At the PET-OMat-S (machine-learned potential) level, Ru3NbTa2 [P4/mmm] shows a C44 of 69.20 GPa, an isotropic Poisson ratio (VRH) of 0.355, a longitudinal wave speed cL in a polycrystal of 4.957 km/s, a speed of sound (shear waves, polycrystal) of 2.349 km/s and a θD from elastic constants of 311.2 K.
According to LDA, a sheet of GeSSe [P2/m] (2 layers) has a density of states N(E) averaged over approximately EF ± 0.2 eV of 0.147 states/eV per atom.
According to r2SCAN, Mo2TiHfSi4 [C2/m] has an E_f of -0.39 eV/atom.
At the PBEsol level, Ta substituting for Zr (site 2 of 2) in Zr2Ti2Mg3Cd [I4mm] (25% Ta) shows a density of states N(E) averaged over approximately EF ± 0.4 eV of 0.721 states/eV per atom.
Experiment gives In2O3 (Ia-3) an ionisation energy of 8.15 eV. At the HSE06@PBE level, corundum-type In2O3 (0001) [R-3c] (4.9 Å slab) shows a VBM depth below vacuum of 6.69 eV.
According to rev-vdW-DF2, a 2D slab of graphite (C) [P6_3/mmc] (2 monolayers) has a mean nearest-neighbor separation of 1.424 Å, a thickness between the outermost atoms of 3.328 Å and an average interlayer spacing of 3.327 Å.
At the optB88-vdW level, a sheet of InSbTe3 [R3m] (2 layers) (remark: doubtful: the gap is so narrow that the bands may be crossed or inverted) shows a calculated bandgap energy of 0.11 eV.
At the PBEsol level, a neutral missing N atom (site 8 of 8) in GeSi2N4 [Pm] (vs. pure elements, 28 atoms/cell) (remark: doubtful) shows an energy of formation of 5.64 eV.